We ran r2SCAN+D3(BJ) on silicon on the oxygen site (Si_O) in AgNCO in Cmcm (1 out of 8) and found that its net spin magnetization integrated over the cell is 2 μB and its largest local spin magnetic moment μ_spin is 0.168 μB.
We ran r2SCAN on RuCoNi in I4mm and found that its a-axis length is 2.559 Å, its c-axis lattice parameter is 10.81 Å, its crystallographic density Dx is 10.26 g/cc, its mean nearest-neighbour distance is 2.505 Å and its minimum nearest-neighbour distance is 2.477 Å.
When Mn2Fe2Ni in Cm is calculated with r2SCAN, the volume per atom is 10.2 Å³ per atom.
We ran BEEF-vdW on a neutral missing molybdenum atom (v_Mo) (site 2 of 2) in Mo2ZnO4 in P-1 (supercell of 42 atoms) and found that its density of states within about 0.4 eV of the Fermi energy is 0.280 states/eV per atom.
We ran PBEsol on a (100)-cut slab of dinickel silicide (Ni2Si) (thickness ~8 Å, Pd replacing the outermost Ni atoms) and found that its density of states within about 0.2 eV of the Fermi energy is 0.386 states/eV per atom.
We ran optB86b-vdW on the (110) face of potassium tribromide (KBr3) in P-1 (film thickness 10.9 Å) and found that its VBM depth below vacuum is 6.57 eV.
When Co4Ni2Cu in P3m1 is calculated with OFR2, the density of states within about 0.4 eV of the Fermi energy is 0.930 states/eV per atom, the spin polarisation of the electronic states near the Fermi level is -63.69 % and the largest local spin magnetic moment μ_spin is 1.760 μB.
When V substituting for Al in wurtzite AlN in P63mc (1 in 36) is calculated with PBEsol, the net spin magnetization integrated over the cell is 2 μB and the largest local spin magnetic moment μ_spin is 1.485 μB.